DFT results

## Al$_5$Ga$_5$Sb$_8$As$_2$ [P2]
r²SCANh, of the electrons alone, at long wavelengths results
RI: 3.338
double refraction: 0.016

## Ti$_3$La$_4$O$_{12}$ [P31c]
r²SCANh, of the electrons alone, at long wavelengths results
RI: 2.244
double refraction: 0.127

## CaHgO2 [Cmcm]
r²SCAN0, of the electrons alone, at long wavelengths results
RI: 1.730
double refraction: 0.124

## Cs2MnZrTa2O6F6 [C2/m]
PBEsol+U, of the electrons alone, at long wavelengths results
RI: 1.838
double refraction: 0.315

## MgPb$_3$S$_4$ [I-43m]
r²SCAN, of the electrons alone, at long wavelengths results
RI: 3.280
double refraction: 0.000

## RbBa$_4$As$_3$O$_{12}$ [P6$_3$]
r²SCAN0, of the electrons alone, at long wavelengths results
RI: 1.618
double refraction: 0.003

## ReRb$_3$O$_5$ [P-1]
r²SCAN, of the electrons alone, at long wavelengths results
RI: 1.625
double refraction: 0.058

## Cu2Be4SiO8 [P42/mcm]
HSE06, on the structure from r²SCAN+U, of the electrons alone, at long wavelengths results
RI: 1.864
double refraction: 0.008

## K2Mg2(SO4)3 [P213]
HSE06, of the electrons alone, at long wavelengths results
RI: 1.515
double refraction: 0.000
experimental value: refractive index = 1.5347 (langbeinite, at 589 nm)

## NaCaPbInSe4 [C2/c]
r²SCAN, of the electrons alone, at long wavelengths results
RI: 3.154
double refraction: 0.112

## NbCrO$_4$ [C2/m]
PBEsol+U, of the electrons alone, at long wavelengths results
RI: 2.344
double refraction: 0.123

## Sm$_8$Si$_4$O$_{14}$Te$_5$Se [I4$_1$/amd]
r²SCANh, of the electrons alone, at long wavelengths results
RI: 2.401
double refraction: 0.031